DFT results

Formula & System & Functional & Remark & Q_Bader of C (final state, incl. core-hole charge) [e] & ΔN_Bader of the adsorbate (core-hole state minus ground state, overestimates charge transfer) \\
\hline
am-SiO2 with a surface concentration of 4.1 Si-CH3 moieties per nm² & C atom (in a molecule with no bond to the surface; bonded to O and Co; one of 6 alike) of intact adsorbed dicobalt hexacarbonyl tert-butylacetylene, coverage 0.69 × 10¹⁴ cm⁻² & r2SCAN on r2SCAN+rVV10 geometries & one small patch, and a learned potential made the glass; less sure, as electrons probably drifted into a level that the hole pulls down & 0.43 & 0.04 \\